Simulation summary

With rev-vdW-DF2, we obtain for SiBr₂N(CH₃)₂ on Si-terminated HfSi(210) (b < c < a setting) (remark: a bond is so stretched that an adsorbate may be little more than its pieces; some starts fell apart, so it may be short-lived) a Si-Br bond length of the adsorbed species of 2.67 angstrom.